CsNpTaO$_{6}$ in Imma, No. 74
functional: r²SCAN+U
formation energy per atom: -2.97 eV atom⁻¹

C12H10O2 in P21/c
functional: r²SCAN+rVV10
energy separation ΔE to the next valence band: 0.09 eV

C$_{16}$H$_{6}$Cl$_{2}$N$_{4}$ in P2$_{1}$/c, No. 14
functional: HSE
calculated band gap: 2.17 eV

BaPd$_{4}$Al$_{8}$ in I4/mmm, No. 139
functional: r²SCAN
interband part of Im ε(ω) at a photon energy of 0.5 eV: 61
interband part of Im ε(ω) at a photon energy of 0.75 eV: 35
interband part of Im ε(ω) at a photon energy of 1 eV: 38
interband part of Im ε(ω) at a photon energy of 1.25 eV: 36
interband part of Im ε(ω) at a photon energy of 1.5 eV: 25
interband part of Im ε(ω) at a photon energy of 2 eV: 18

Ti$_{3}$GaC in P4/mbm, No. 127
functional: r²SCAN
NN Ti–C separation: 2.08 Å
NN Ti–Ga separation: 2.76 Å

TiNi$_{6}$Ga in P4/mmm, No. 123
functional: r²SCAN
EFG V$_{zz}$ (Ti): 0.63 ×10²¹ V/m²
EFG asymmetry (Ti): 0.00
Ti quadrupolar coupling constant C$_{Q}$ (absolute value): 3.75 MHz
max. NQR freq. (Ti): 0.804 MHz
EFG V$_{zz}$ (Ga): 0.21 ×10²¹ V/m²
EFG asymmetry (Ga): 0.00

Fr$_{2}$TlBr$_{4}$ in I4/mmm, No. 139
functional: r²SCAN+rVV10
volume-normalized absorption cross section of a small nanosphere in water (400–700 nm): 5.8 μm²/μm³
volume-normalized absorption cross section of a small nanosphere in water (700–1350 nm): 14 μm²/μm³

MgRh$_{6}$Zn in C2/m, No. 12
functional: r²SCAN
(ρλ)_max (worst transport axis): 14.0 ×10⁻¹⁶ Ω m²

Ca$_{2}$ScRhO$_{6}$ in P2$_{1}$/c, No. 14
functional: r²SCAN
magnetic moment at the Rh site: 0.91 μ_B

Ti$_{4}$MoCo$_{5}$ in P4/mmm, No. 123
functional: r²SCAN
g(E$_{F}$): 0.56 per eV per atom

Cu$_{2}$CdGeSe$_{3}$S in Cm, No. 8
functional: r²SCAN
elastic stiffness C44: 35.5 GPa
elastic stiffness C55: 36.0 GPa
elastic stiffness C66: 16.1 GPa
elastic stiffness C15: -0.8 GPa
elastic stiffness C25: 0.4 GPa
elastic stiffness C35: -0.9 GPa

Sr2B2O5 in P21/c
functional: r²SCAN
elastic stiffness C11: 107 GPa
elastic stiffness C12: 66.6 GPa
elastic stiffness C13: 62.5 GPa
elastic stiffness C22: 165 GPa
elastic stiffness C23: 41.0 GPa
elastic stiffness C33: 130 GPa